Calculated properties

1. triclinic Zr-Pd-Cu-Sn compound Zr₁₃Pd₁₀Cu₃Sn₁₃ (P1): r2SCAN meta-GGA rigidity modulus 60 GPa, modulus of elasticity in tension 156 GPa
2. trigonal Mo-Ga-Al compound MoGaAl (P3₂12): r2SCAN+rVV10 rigidity modulus 40 GPa, modulus of elasticity in tension 110 GPa
3. orthorhombic Ta-Nb-Cu-Al compound TaNbCu₂Al₂ (Amm2): r2SCAN meta-GGA rigidity modulus 107 GPa, modulus of elasticity in tension 267 GPa
4. Co7GeSi17 (P21/m): r2SCAN meta-GGA rigidity modulus 67 GPa, modulus of elasticity in tension 176 GPa